We ran r2SCAN+rVV10 on LiGaGe2Si5As2 (P31m) and found that its net moment is 0.0 μB per atom. When LaPo (Fm-3m, cubic) is calculated with r2SCAN, the net moment is 0.0 μB per atom. When the Al5Ti(10-11) surface (P6322, hexagonal) is calculated with r2SCAN, the work function is 4.2 eV. We ran r2SCAN+rVV10, from the optical spectrum on BiSr2F2 (I4/mmm, tetragonal) and found that its plasma energy of the free electrons is 4.40 eV. When CaSnTe2 (R-3m) is calculated with r2SCAN+rVV10, the energy of formation is -1.1 eV per atom. We ran r2SCAN on thiospinel Ti2CuS4 and found that its net moment is 0.1 μB per atom. When Cs3AsTe3 (C2/c, monoclinic) is calculated with r2SCAN+rVV10, the shear modulus is 7 GPa and the Young's modulus is 18 GPa. We ran r2SCAN on WTaLiO6 (R3, rhombohedral) and found that its energy of formation is -2.7 eV per atom. When AuGdO3 (Pnma, orthorhombic) is calculated with r2SCAN, the shear modulus is 28 GPa and the Young's modulus is 75 GPa. When the AlFe(110) surface (P4/mmm, tetragonal) is calculated with r2SCAN, the surface energy is 1.9 J/m². When AlCuTeSe (P2221, orthorhombic) (carriers: electrons) is calculated with a thermal average over PBEsol's bands (fitted to HSE06's), the electrons' conductivity mass on HSE06's bands is 0.200 mₑ. When V2OsS6 (P63/mcm, hexagonal) is calculated with HSE06, the computed least direct gap is 1.37 eV and the computed band gap with spin-orbit coupling is 1.22 eV. When low-temperature 2H-MnBaO3 (temperature: 300) is calculated with r2SCAN (remark: without scattering by spins), the lattice thermal conductivity in its best direction at 300 K by the Boltzmann equation in r2SCAN is 28.14 W/(m K), the mean lattice thermal conductivity with one isotope of each element at 300 K by the Boltzmann equation in r2SCAN is 11.14 W/(m K), the lattice thermal conductivity along a at 300 K by the Boltzmann equation in r2SCAN is 1.98 W/(m K), the lattice thermal conductivity along b at 300 K by the Boltzmann equation in r2SCAN is 1.98 W/(m K) and the lattice thermal conductivity along c at 300 K by the Boltzmann equation in r2SCAN is 28.14 W/(m K). We ran Meep, on r2SCAN on Al2Zn2Y3Si4P (R3m, rhombohedral) and found that its wire-grid extinction ratio at 365 nm is 38.8 dB and its wire-grid transmittance at 365 nm is 63 %. When InBiSi2Te6 (R3, rhombohedral) is calculated with r2SCAN+rVV10, the bulk modulus is 25 GPa. We ran r2SCAN+U on Mo2SnO6 (P21/c, monoclinic) and found that its net moment is 0.4 μB per atom.